Relaxed structures from a DFT study of Nb on Hf's site next to interstitial H in HfO2 (P21/c)

They can include metastable forms and reference structures, such as a clean host or a free molecule. Learned potentials proposed many of the starting structures, and made any amorphous part.

A periodic cell (HHf47NbO96, charge +1, net moment 1 μB), relaxed in r2SCAN:
145
Lattice="-4.2421 10.3633 -5.2226 4.2421 10.3633 5.2226 11.0983 -5.1817 -5.2226" pbc="T T T"
Hf 7.728 7.586 -8.973
O 6.247 6.425 -7.935
O 6.65 3.902 -7.717
O 6.696 9.094 -7.719
O 8.471 1.754 -7
O 3.378 6.901 -7.025
O 8.426 7.08 -6.85
Hf 5.071 2.784 -6.752
Hf -0.011 7.998 -6.743
Hf 5.081 7.985 -6.747
H 8.032 7.848 -6.39
Hf 7.309 0.215 -6.311
Hf 7.243 5.308 -6.269
Hf 2.194 5.393 -6.311
Hf 2.199 10.577 -6.312
Hf 7.313 10.599 -6.312
O 9.045 4.395 -6.093
O 9.047 -0.847 -6.046
O 3.925 4.315 -6.031
O -1.188 9.519 -6.026
O 3.933 9.501 -6.045
O 9.034 9.458 -6.032
O 10.855 -3.836 -5.333
O 5.739 1.34 -5.329
O 10.854 1.342 -5.335
O 0.626 6.519 -5.335
O 5.722 6.511 -5.331
O 10.84 6.571 -5.343
O 0.628 11.694 -5.33
O 5.743 11.696 -5.341
O 10.85 11.695 -5.334
O 6.234 3.848 -5.114
O 1.124 9.029 -5.114
O 6.249 9.009 -5.117
O 8.041 0.847 -4.399
O 2.925 6.039 -4.402
O 8.016 6.021 -4.392
O 2.945 11.213 -4.414
O 8.052 11.218 -4.415
O -2.195 11.224 -4.334
Hf 9.766 -0.208 -4.137
Hf 4.638 4.965 -4.122
Hf 9.764 4.981 -4.14
Hf 4.665 10.139 -4.136
Hf 9.769 10.142 -4.132
Hf -0.45 10.15 -4.127
Hf 9.771 15.321 -4.134
Hf 6.875 2.366 -3.689
Hf 11.986 2.382 -3.704
Hf 6.86 7.548 -3.671
Hf 1.76 7.561 -3.701
Hf 11.991 7.556 -3.698
Hf 1.782 12.734 -3.714
Hf 6.866 12.736 -3.705
Hf 11.989 12.732 -3.697
O 8.611 3.444 -3.453
O 8.623 -1.746 -3.433
O 3.479 3.45 -3.413
O -1.62 8.62 -3.436
O 3.491 8.628 -3.428
O 8.596 8.624 -3.426
O -1.574 13.775 -3.371
O 3.509 13.803 -3.441
O 8.596 13.808 -3.432
O 10.418 1.25 -2.722
O 5.3 1.252 -2.717
O 0.184 6.45 -2.721
O 5.291 6.431 -2.71
O 10.413 6.434 -2.729
O 0.19 11.643 -2.72
O 5.302 11.612 -2.726
O 10.412 11.607 -2.721
O 5.305 16.803 -2.723
O 5.808 -1.258 -2.503
O 0.681 3.935 -2.499
O 5.796 3.922 -2.505
O 10.912 3.925 -2.505
O 0.683 9.125 -2.505
O 5.794 9.103 -2.496
O 10.914 9.106 -2.513
O 0.749 14.305 -2.533
O 5.805 14.288 -2.502
O 2.487 1.733 -1.774
O 7.614 1.733 -1.799
O 12.73 1.729 -1.799
O 2.494 6.916 -1.79
O 7.606 6.916 -1.781
O 12.723 6.915 -1.799
O 2.503 12.099 -1.802
O 7.603 12.083 -1.805
O 2.499 17.297 -1.787
Hf -0.895 2.81 -1.538
Hf 4.222 2.803 -1.518
Hf 9.339 2.813 -1.529
Hf -0.891 7.997 -1.531
Hf 4.217 7.992 -1.517
Hf 9.336 7.99 -1.524
Nb -0.757 13.235 -1.54
Hf 4.228 13.171 -1.526
Hf 1.324 0.21 -1.079
Hf 1.328 5.407 -1.09
Hf 6.437 5.392 -1.084
Hf 11.555 5.395 -1.09
Hf 1.326 10.596 -1.091
Hf 6.433 10.575 -1.083
Hf 1.343 15.783 -1.089
O 3.042 4.31 -0.795
O 8.17 4.327 -0.826
O 13.286 4.325 -0.816
O 3.045 9.51 -0.819
O 8.166 9.505 -0.814
O 3.063 14.696 -0.823
O 4.86 6.514 -0.104
O 9.988 6.518 -0.113
O 4.863 11.698 -0.11
O 0.254 3.847 0.11
O 5.363 3.844 0.101
O 10.476 3.845 0.106
O 0.228 9.043 0.103
O 5.355 9.027 0.115
O 10.479 9.029 0.105
O 0.263 14.211 0.086
O 5.365 14.207 0.112
O 0.249 19.392 0.12
O 2.055 6.024 0.831
O 7.172 6.036 0.823
O 12.299 6.042 0.815
O 2.049 11.218 0.815
O 7.176 11.227 0.818
O 2.059 16.397 0.823
Hf 3.799 4.978 1.083
Hf 8.904 4.968 1.085
Hf 3.783 10.149 1.088
Hf 8.902 10.147 1.087
Hf 3.795 15.331 1.086
Hf 6.009 7.561 1.525
Hf 11.118 7.554 1.518
Hf 5.998 12.734 1.528
O 2.618 8.628 1.791
O 7.732 8.637 1.801
O 2.62 13.811 1.786
O 4.435 6.443 2.503
O 4.427 11.619 2.502
O 4.926 9.115 2.73
Hf 3.356 7.989 3.699

A periodic cell (HHf47NbO96), relaxed in r2SCAN:
145
Lattice="-4.2421 10.3633 -5.2226 4.2421 10.3633 5.2226 11.0983 -5.1817 -5.2226" pbc="T T T"
Hf 7.746 7.554 -8.915
O 6.172 6.436 -7.94
O 6.644 3.908 -7.685
O 6.667 9.11 -7.714
O 8.498 1.722 -7.025
O 8.486 6.913 -7.016
O 3.325 6.991 -7.009
Nb 5.023 2.803 -6.663
Hf -0.022 7.998 -6.749
Hf 5.089 7.995 -6.742
Hf 7.33 0.209 -6.33
Hf 2.195 5.427 -6.342
Hf 7.308 5.395 -6.313
Hf 2.195 10.588 -6.316
Hf 7.308 10.58 -6.306
O 4.029 4.505 -6.218
O 9.049 -0.872 -6.032
O 9.047 4.327 -6.041
O -1.199 9.497 -6.031
O 3.93 9.525 -6.04
O 9.033 9.506 -6.027
O 5.81 1.297 -5.375
O 10.843 -3.853 -5.323
O 10.857 1.333 -5.337
O 0.617 6.524 -5.342
O 5.748 6.529 -5.336
O 10.857 6.516 -5.335
O 0.626 11.701 -5.339
O 5.734 11.703 -5.333
O 10.847 11.7 -5.323
H 4.272 2.709 -5.138
O 6.275 3.852 -5.129
O 1.12 9.032 -5.116
O 6.227 9.034 -5.104
O 8.062 0.851 -4.406
O 2.941 6.046 -4.446
O 8.049 6.039 -4.405
O -2.174 11.232 -4.407
O 2.937 11.23 -4.409
O 8.039 11.226 -4.396
Hf 4.647 4.932 -4.175
Hf 9.781 -0.219 -4.133
Hf 9.773 4.965 -4.138
Hf -0.455 10.144 -4.133
Hf 4.658 10.149 -4.134
Hf 9.767 10.15 -4.125
Hf 9.757 15.314 -4.096
Hf 6.881 2.366 -3.716
Hf 11.988 2.375 -3.696
Hf 1.764 7.547 -3.714
Hf 6.867 7.546 -3.704
Hf 11.987 7.554 -3.701
Hf 1.761 12.738 -3.699
Hf 6.871 12.744 -3.706
Hf 11.969 12.74 -3.678
O 8.61 -1.736 -3.435
O 8.604 3.447 -3.432
O -1.637 8.643 -3.42
O 3.485 8.632 -3.434
O 8.594 8.632 -3.426
O -1.631 13.824 -3.409
O 3.491 13.813 -3.425
O 8.59 13.798 -3.372
O 3.386 3.559 -3.34
O 5.289 1.271 -2.75
O 10.418 1.258 -2.721
O 0.192 6.438 -2.731
O 5.292 6.408 -2.746
O 10.412 6.44 -2.724
O 0.192 11.62 -2.724
O 5.335 11.617 -2.71
O 10.392 11.629 -2.704
O 5.297 16.802 -2.732
O 5.787 -1.238 -2.509
O 0.663 3.925 -2.493
O 5.783 3.909 -2.52
O 10.908 3.929 -2.495
O 0.687 9.105 -2.504
O 5.788 9.098 -2.494
O 10.908 9.105 -2.505
O 0.687 14.29 -2.496
O 5.802 14.288 -2.499
O 2.498 1.719 -1.797
O 7.605 1.733 -1.806
O 12.726 1.727 -1.792
O 2.505 6.892 -1.817
O 7.598 6.914 -1.795
O 12.725 6.901 -1.795
O 2.508 12.086 -1.801
O 7.647 12.101 -1.773
O 2.501 17.272 -1.801
Hf -0.89 2.8 -1.515
Hf 4.213 2.819 -1.521
Hf 9.333 2.807 -1.529
Hf -0.885 7.992 -1.527
Hf 4.217 7.978 -1.532
Hf 9.331 7.986 -1.529
Hf -0.892 13.174 -1.518
Hf 4.225 13.177 -1.52
Hf 1.319 0.217 -1.077
Hf 1.326 5.394 -1.087
Hf 6.429 5.391 -1.102
Hf 11.551 5.397 -1.081
Hf 1.328 10.579 -1.09
Hf 6.422 10.56 -1.07
Hf 1.323 15.766 -1.08
O 3.036 4.307 -0.774
O 8.159 4.32 -0.822
O 13.26 4.3 -0.775
O 3.049 9.487 -0.81
O 8.161 9.513 -0.822
O 3.05 14.683 -0.811
O 4.865 6.518 -0.117
O 9.975 6.512 -0.118
O 4.858 11.701 -0.111
O 0.257 3.842 0.119
O 5.361 3.849 0.109
O 10.469 3.842 0.114
O 0.253 9.026 0.113
O 5.363 9.033 0.115
O 10.469 9.021 0.103
O 0.244 14.212 0.115
O 5.376 14.217 0.103
O 0.237 19.396 0.135
O 7.169 6.039 0.808
O 12.276 6.033 0.836
O 2.07 6.059 0.813
O 2.065 11.225 0.811
O 7.161 11.218 0.825
O 2.057 16.409 0.82
Hf 3.785 4.965 1.097
Hf 8.894 4.967 1.081
Hf 3.783 10.145 1.094
Hf 8.901 10.15 1.081
Hf 3.784 15.329 1.089
Hf 6.003 7.551 1.525
Hf 11.118 7.57 1.516
Hf 5.993 12.741 1.536
O 2.607 8.647 1.817
O 7.728 8.635 1.79
O 2.611 13.814 1.797
O 4.429 6.441 2.506
O 4.426 11.617 2.504
O 4.921 9.106 2.734
Hf 3.348 7.992 3.713

A periodic cell (HHf47NbO96, charge -1, net moment 1 μB), relaxed in r2SCAN:
145
Lattice="-4.2421 10.3633 -5.2226 4.2421 10.3633 5.2226 11.0983 -5.1817 -5.2226" pbc="T T T"
Hf 7.744 7.555 -8.913
O 6.163 6.451 -7.941
O 6.708 3.942 -7.743
O 6.669 9.113 -7.713
O 8.504 1.727 -7.024
O 8.488 6.92 -7.021
O 3.306 7.025 -7.001
Hf -0.021 7.998 -6.751
Nb 5.081 2.815 -6.656
Hf 5.087 7.997 -6.739
Hf 7.322 0.222 -6.326
Hf 2.202 5.431 -6.337
Hf 7.305 5.394 -6.322
Hf 2.192 10.593 -6.316
Hf 7.309 10.583 -6.302
O 4.013 4.569 -6.205
O 9.066 4.342 -6.054
O 9.046 -0.869 -6.032
O -1.197 9.5 -6.033
O 3.931 9.537 -6.045
O 9.035 9.505 -6.029
O 10.846 -3.851 -5.324
O 5.81 1.251 -5.326
O 10.863 1.335 -5.338
O 0.606 6.529 -5.337
O 5.756 6.541 -5.338
O 10.862 6.52 -5.333
O 0.62 11.702 -5.332
O 5.739 11.703 -5.33
O 10.848 11.7 -5.329
O 6.352 3.884 -5.128
O 1.122 9.035 -5.117
O 6.227 9.039 -5.105
H 4.363 2.809 -5.046
O 8.085 0.87 -4.41
O 2.93 6.052 -4.434
O 8.068 6.057 -4.414
O -2.179 11.226 -4.402
O 2.931 11.233 -4.41
O 8.047 11.225 -4.403
Hf 4.624 4.884 -4.219
Hf 9.781 -0.216 -4.134
Hf 9.77 4.964 -4.139
Hf -0.454 10.143 -4.133
Hf 9.769 10.145 -4.119
Hf 4.659 10.153 -4.135
Hf 9.766 15.31 -4.096
Hf 6.872 2.37 -3.724
Hf 11.989 2.377 -3.694
Hf 1.764 7.548 -3.713
Hf 6.86 7.537 -3.708
Hf 11.986 7.551 -3.696
Hf 1.758 12.738 -3.696
Hf 6.891 12.738 -3.672
Hf 11.966 12.743 -3.677
O 8.611 -1.732 -3.439
O 8.609 3.449 -3.43
O -1.619 8.627 -3.432
O 3.485 8.635 -3.435
O 8.59 8.635 -3.419
O -1.63 13.824 -3.409
O 3.48 13.82 -3.422
O 8.622 13.785 -3.381
O 3.338 3.591 -3.292
O 5.295 6.399 -2.751
O 5.279 1.274 -2.732
O 10.422 1.259 -2.72
O 0.196 6.437 -2.729
O 10.415 6.432 -2.723
O 0.189 11.62 -2.721
O 5.294 11.62 -2.722
O 10.416 11.604 -2.717
O 5.292 16.808 -2.738
O 5.784 -1.23 -2.511
O 0.651 3.927 -2.486
O 5.774 3.892 -2.526
O 10.912 3.925 -2.49
O 0.691 9.11 -2.502
O 5.79 9.102 -2.498
O 10.908 9.094 -2.497
O 0.684 14.293 -2.494
O 5.791 14.297 -2.501
O 2.493 1.716 -1.79
O 7.607 1.732 -1.811
O 12.73 1.728 -1.792
O 2.504 6.897 -1.81
O 7.601 6.9 -1.802
O 12.723 6.899 -1.789
O 2.502 12.091 -1.797
O 7.59 12.083 -1.779
O 2.5 17.271 -1.8
Hf -0.896 2.803 -1.512
Hf 4.206 2.821 -1.517
Hf 9.335 2.805 -1.525
Hf -0.884 7.994 -1.529
Hf 4.226 7.976 -1.537
Hf 9.328 7.986 -1.525
Hf -0.893 13.174 -1.516
Hf 4.23 13.176 -1.521
Hf 1.316 0.214 -1.078
Hf 1.328 5.396 -1.087
Hf 6.423 5.386 -1.114
Hf 11.549 5.391 -1.076
Hf 1.33 10.579 -1.087
Hf 6.435 10.583 -1.081
Hf 1.325 15.768 -1.077
O 3.029 4.304 -0.756
O 8.155 4.312 -0.821
O 13.266 4.305 -0.781
O 3.05 9.488 -0.814
O 8.154 9.492 -0.807
O 3.047 14.68 -0.81
O 4.863 6.508 -0.124
O 9.973 6.506 -0.12
O 4.852 11.699 -0.109
O 0.256 3.844 0.12
O 5.359 3.847 0.108
O 10.47 3.843 0.119
O 0.258 9.027 0.116
O 5.353 9.017 0.115
O 10.473 9.009 0.104
O 0.245 14.211 0.119
O 5.369 14.216 0.107
O 0.243 19.391 0.112
O 7.168 6.039 0.799
O 12.273 6.028 0.845
O 2.07 6.059 0.818
O 2.067 11.222 0.814
O 7.16 11.222 0.834
O 2.058 16.405 0.819
Hf 3.786 4.966 1.1
Hf 8.896 4.964 1.08
Hf 3.79 10.142 1.087
Hf 8.905 10.156 1.081
Hf 3.783 15.33 1.089
Hf 6.008 7.55 1.518
Hf 11.117 7.57 1.516
Hf 5.99 12.74 1.54
O 2.609 8.646 1.814
O 7.724 8.63 1.794
O 2.608 13.811 1.798
O 4.431 6.444 2.503
O 4.423 11.617 2.504
O 4.924 9.109 2.727
Hf 3.352 7.993 3.71
